Computed values

Calculations on an unsupported 6-cation-layer Hf₀.₅Zr₀.₅O₂ (-111) slab cleaved from the monoclinic P21/c phase (Hf and Zr in alternate planes, with 2 H2O taken up on each face, doped with 2 La for Hf and 1 O vacancy per 44 Å² cell, dopants in the second cation layer at the face with the higher vacuum level before doping) with one-shot HSE06 on r2SCAN+rVV10 orbitals and geometries (remark: the same calculation in r2SCAN+rVV10 missed its lab check) yield a segregation energy E_seg relative to the centre of the film (negative if favourable) of -0.226 eV per La. Calculations on a freestanding (110)-oriented rutile GeO₂ (P42/mnm) film 6 cation layers thick (2x1 cell, bare film, La-doped at 2 Ge sites with 1 O vacancy, cell area 36 Å², dopants in the 2nd cation layer) with one-shot HSE06 on r2SCAN+rVV10 orbitals and geometries (remark: the same calculation in r2SCAN+rVV10 missed its lab check) yield a segregation energy E_seg relative to the centre of the film (negative if favourable) of -0.168 eV per La.